Simulation summary

We ran HSE06 on the fluorine–sulfur complex (FN–SN) in GaN (minimum-energy configuration at every charge state) (remark: the pair may not be bound; not checked against measurements) and found that its change in formation energy at a hydrostatic volume change of -1.5% (charge +3, Fermi level at the valence band top) is 385 meV, its change in formation energy at a hydrostatic volume change of +1.5% (charge +3, Fermi level at the valence band top) is -378 meV, its change in formation energy at -2% biaxial strain in the (001) plane (charge +3, Fermi level at the valence band top) is 1010 meV, its change in formation energy at +2% biaxial strain in the (001) plane (charge +3, Fermi level at the valence band top) is -594 meV, its change in formation energy at -1% strain under uniaxial stress along [100] in the most favourable orientation (charge +3, Fermi level at the valence band top) is 278 meV and its change in formation energy at +1% strain under uniaxial stress along [100] in the most favourable orientation (charge +3, Fermi level at the valence band top) is -68 meV.
When Nb on Hf's site next to Sc on Hf's site in monoclinic HfO2 [P21/c] (in its lowest form at each charge) is calculated with HSE06 (remark: not checked against measurements), the change in formation energy at a hydrostatic volume change of -1.5% (charge 0) is -70 meV, the change in formation energy at a hydrostatic volume change of +1.5% (charge 0) is 67 meV, the change in formation energy at -2% biaxial strain in the (001) plane (charge 0) is -174 meV, the change in formation energy at +2% biaxial strain in the (001) plane (charge 0) is 121 meV, the change in formation energy at -1% strain under uniaxial stress along [100] (charge 0) is -21 meV and the change in formation energy at +1% strain under uniaxial stress along [100] (charge 0) is 21 meV.